According to PBEsol, RbK3SeSO6 (P3m1) (remark: doubtful: the cell and its end members may not have kept one structure) has a mixing enthalpy with respect to P3m1 K₄SeSO₆ and P3m1 Rb₄SeSO₆ of 20.31 meV per atom.